PBEsol gives the (001) surface of Ge2NiSr (Cmcm) (thickness t = 8.3 Å) an electron work function of 3.7 eV.
PBEsol predicts that the (010) surface of C6Nb2Ta3V (C2/m) (thickness t = 9.3 Å) has an electron work function of 3.9 eV.
HSE06 predicts that the (11-20) surface of CaIrLa2 (R-3m) (thickness t = 8.3 Å) has an electron work function of 2.8 eV.
HSE03 gives the (100) surface of TiV5 (Cmmm) (thickness t = 4.3 Å) an electron work function of 4.4 eV.
MS-B86bl gives the (110) surface of Ir5MoV4 (P4/mmm) (thickness t = 7.7 Å) an electron work function of 4.8 eV.
r2SCAN predicts that the (110) surface of Br2Cs2I4Nb (C2/m) (thickness t = 6.8 Å) has an electron work function of 3.8 eV.
N12 gives the (11-20) surface of Sb2SeY3 (P-3m1) (thickness t = 4.2 Å) an electron work function of 3.0 eV.
PBEsol predicts that the (010) surface of Ti2Cu3Al (Cmmm) (12.7 Å film) has an electron work function of 3.9 eV.
PBEsol predicts that the (110) surface of IrNb4Ti4 (I4/mmm) (thickness t = 13.6 Å) has an electron work function of 4.8 eV.
HSE06 gives the (110) surface of AgSc2Zr2 (I4/mmm) (thickness t = 6.7 Å) an electron work function of 3.2 eV.
r2SCAN predicts that the (100) surface of orthorhombic PdTi martensite (thickness t = 9.1 Å) has an electron work function of 4.2 eV.
r2SCAN predicts that the (111) surface of Mn3Rh (Pm-3m) (thickness t = 8.2 Å) has an electron work function of 5.0 eV.
r2SCAN+SOC gives the (11-20) surface of In5S2SeTe2 (R-3m) (thickness t = 6.2 Å) an electron work function of 4.7 eV.
LDA gives the (11-20) surface of Ge4Pd3 (R-3m) (thickness t = 3.9 Å) an electron work function of 4.9 eV.
HSE06 gives the (100) surface of Ag4Cu (P4/nmm) (thickness t = 5.7 Å) (remark: doubtful: the cells may differ in a second way, such as a distortion that only some of them made, so their differences needn't come from the stated change) an electron work function of 4.2 eV.
HSE06 gives the (0001) surface of TaIr3 (R-3m) (11.1 Å film) an electron work function of 5.6 eV.
HSE06 gives the (100) surface of AlPd2 (Pnma) (thickness t = 10.8 Å) an electron work function of 4.2 eV.
PBEsol gives the (100) surface of AlBiO4 (Cmmm) (thickness t = 13.0 Å) an electron work function of 7.2 eV.
HSE06 predicts that the (010) surface of C2NTi3 (Immm) (thickness t = 4.3 Å) has an electron work function of 3.2 eV.
mBEEF predicts that a thin film exposing the (001) face of Rh2Ta (ca. 12 Å thick, outermost rhodium exchanged for iridium) has an electron work function of 4.2 eV.
HSE06 gives the (110) surface of Ir5Nb4Zn (P4/mmm) (thickness t = 8.1 Å) an electron work function of 4.5 eV.
PBEsol predicts that the (010) surface of Co5GaMn6 (Cmmm) (thickness t = 6.0 Å) has an electron work function of 4.8 eV.
HSE06 gives the (100) surface of LaPdGaAl2 (Imm2) (8.6 Å film) an electron work function of 3.8 eV.
PBEsol gives the (010) surface of Hf3PTe3 (P21/m) (thickness t = 3.8 Å) an electron work function of 4.2 eV.